According to HSE06 on r2SCAN geometries, InAs (F-43m) with Mg on 6.25% of the In sites (1.1×10²¹ cm⁻³) (periodic array of neutral dopants, at the undoped r2SCAN+rVV10 lattice, no spin-orbit coupling) (remark: this method missed its lab check) has a calculated band gap change of the undoped host at the same hole concentration in a jellium background of -0.011 eV, a blue shift of the absorption edge of the undoped host at the same hole concentration in jellium of 0.585 eV, a hole optical effective mass (undoped host, same hole concentration, jellium background) of 0.478 m₀ and a ħω_p (unscreened, undoped host with jellium background, equal hole density) of 1.79 eV. At the r2SCAN level, rhombohedral (R3m) InGaZnO4 in which 6.25% of the In is replaced by Ti ([Ti] = 7.7×10²⁰ cm⁻³) (Ga and Zn on separate crystal planes, periodically arranged neutral dopants, cell fixed to the undoped r2SCAN one, spin-orbit interaction omitted) (remark: the same calculation in HSE06 missed its lab check) shows a calculated band gap change of the undoped host at the same electron concentration in a jellium background of -0.001 eV, an absorption-edge blueshift for the pristine host with as many added electrons and a uniform compensating background of 1.007 eV, an electron optical mass in the jellium-doped pure host at equal carrier density of 0.390 m₀ and an unscreened plasma frequency of the undoped host with the same number of electrons in a jellium background of 1.65 eV. According to LAK on r2SCAN geometries, Sc-doped ZnO (P63mc, 2.78% of Zn sites substituted, 1.2×10²¹ cm⁻³) (without spin-orbit coupling, periodic arrangement of neutral dopant atoms, undoped bulk r2SCAN cell dimensions) (remark: the same calculation in HSE06 missed its lab check) has a calculated band gap change of the undoped host at the same electron concentration in a jellium background of -0.009 eV, an absorption-edge blueshift for the pristine host with as many added electrons and a uniform compensating background of 1.313 eV, an electron optical mass in the jellium-doped pure host at equal carrier density of 0.469 m₀ and an unscreened plasma frequency of the undoped host with the same number of electrons in a jellium background of 1.86 eV. At the HSE06 on r2SCAN geometries level, lanthanum-doped R3m InGaZnO4 with a dopant concentration of 3.1×10²¹ cm⁻³ (25% of the zinc sites) (Ga and Zn on separate crystal planes, periodically arranged neutral dopants, cell fixed to the undoped r2SCAN one, spin-orbit interaction omitted) (remark: this method missed its lab check) shows a calculated band gap change of the undoped host at the same electron concentration in a jellium background of -0.244 eV, an absorption-edge blueshift for the pristine host with as many added electrons and a uniform compensating background of 1.878 eV, an electron optical mass in the jellium-doped pure host at equal carrier density of 0.610 m₀ and an unscreened plasma frequency of the undoped host with the same number of electrons in a jellium background of 2.63 eV. According to r2SCAN on r2SCAN+rVV10 geometries, Mo-site-doped 2H-MoS2 (P63/mmc) with an atomic ratio V/(Mo + V) of 2% (3.7×10²⁰ cm⁻³) (non-SOC calculation, bulk layered phase, ordered array of charge-neutral dopants, undoped lattice constants from r2SCAN+rVV10) (remark: the same calculation in HSE06 missed its lab check) has a calculated band gap change of the undoped host at the same hole concentration in a jellium background of 0.004 eV, a hole optical effective mass (undoped host, same hole concentration, jellium background) of 0.787 m₀ and a ħω_p (unscreened, undoped host with jellium background, equal hole density) of 0.804 eV. At the r2SCAN level, 4H-SiC (space group P6₃mc) in which Sb replaces 6.25% of the Si atoms (3.0×10²¹ cm⁻³) (charge-neutral periodic doping, quasicubic site bonded to 4 carbon atoms, cell fixed to the undoped r2SCAN lattice, dopant site symmetry 3m, no spin-orbit interaction) (remark: the same calculation in HSE06 missed its lab check; another form is close in energy, and other methods may prefer it) shows a calculated band gap change of the undoped host at the same electron concentration in a jellium background of -0.027 eV, an electron optical mass in the jellium-doped pure host at equal carrier density of 0.508 m₀ and an unscreened plasma frequency of the undoped host with the same number of electrons in a jellium background of 2.87 eV. At the HSE06 on r2SCAN geometries level, ZnO (P63mc) with F on 6.25% of the O sites (2.6×10²¹ cm⁻³) (periodic array of neutral dopants, at the undoped r2SCAN lattice, no spin-orbit coupling) (remark: this method missed its lab check) shows a calculated band gap change of the undoped host at the same electron concentration in a jellium background of -0.273 eV, an absorption-edge blueshift for the pristine host with as many added electrons and a uniform compensating background of 1.819 eV, an electron optical mass in the jellium-doped pure host at equal carrier density of 0.531 m₀ and an unscreened plasma frequency of the undoped host with the same number of electrons in a jellium background of 2.62 eV. According to r2SCAN, SiGe (space group F-43m) doped with 3.7×10²⁰ cm⁻³ Ga occupying 1.56% of the Ge sublattice (ordered alloy, periodic dopants in charge state q = 0, undoped lattice parameters from r2SCAN, w/o SOC) (remark: the same calculation in HSE06 missed its lab check) has a calculated band gap change of the undoped host at the same hole concentration in a jellium background of 0.008 eV, a hole optical effective mass (undoped host, same hole concentration, jellium background) of 0.299 m₀ and a ħω_p (unscreened, undoped host with jellium background, equal hole density) of 1.30 eV.